{"compound": "ordered TiGe0.5Si1.5", "space_group": "Pmm2", "method": "optPBE-vdW", "electronic DOS in a window of about ±0.2 eV centered on the Fermi energy [states/eV per atom]": 0.494}
{"compound": "LaHf2Ir2", "space_group": "I4/mmm", "method": "HSE06", "electronic DOS in a window of about ±0.2 eV centered on the Fermi energy [states/eV per atom]": 0.784}